DFT results

DFT (r2SCAN) run on Ag6RhF8 (space group #166) finished: average Bader volume per Ag atom = 17.8 Å³, average Bader volume per Rh atom = 11.5 Å³, average Bader volume per F atom = 11.8 Å³
DFT (r2SCAN) run on Ba3Tb2O5Cl2 (space group I4/mmm) finished: avg. Bader charge (Ba) = 1.57 e, avg. Bader charge (Tb) = 2.10 e, avg. Bader charge (O) = -1.45 e, avg. Bader charge (Cl) = -0.83 e
r2SCAN+U+rVV10 run on RbTlCoBr4 (space group #11) finished: splitting between the top valence band and the next same-spin band = 0.00 eV
DFT (r2SCAN) run on K2Pb2Ge2O7 (space group #147) finished: K_0 = 44 GPa
DFT (r2SCAN) run on SrHgCdF6 (space group #163) finished: energy above the convex hull = 80 meV/atom, cohesive energy E_c = 3.66 eV/atom, mass density = 5.58 g/cm3, formation energy per atom including spin-orbit coupling = -2.695 eV/atom
r2SCAN+rVV10 run on Rb2KH3 (space group #71) finished: energy above the convex hull = 4 meV/atom, cohesive energy E_c = 1.88 eV/atom, mass density = 2.37 g/cm3
DFT (r2SCAN) run on NaEuCoH6 (space group #216) finished: absorption cross section per particle volume (C_abs/V) for a small sphere immersed in water, 400 to 700 nm = 2.4 μm²/μm³, absorption cross section per particle volume (C_abs/V) for a small sphere immersed in water, 700 to 1350 nm = 4.6 μm²/μm³
DFT (r2SCAN) run on Nb3Ni3C (space group #227) finished: 4d-projected electron count per Nb site in the occupied bands = 4.2, occupied Nb 4d band centre relative to E_F = -2.97 eV, 3d-projected electron count per Ni site in the occupied bands = 8.8, occupied Ni 3d band centre relative to E_F = -2.24 eV, 2p-projected electron count per C site in the occupied bands = 3.2, occupied C 2p band centre relative to E_F = -4.54 eV